## vacant O site near the junction of GeO<sub>2</sub> with the (001) surface of Ge, 1.9 Å into the amorphous GeO2 from interface 1, total charge 0, reaction: Ge-Ge + HF → Ge-F + H-Ge
RPBE results
remark: one path at one site in one model; an end point may not be fully relaxed; not checked against measurements
activation energy of the forward reaction: 1.57 eV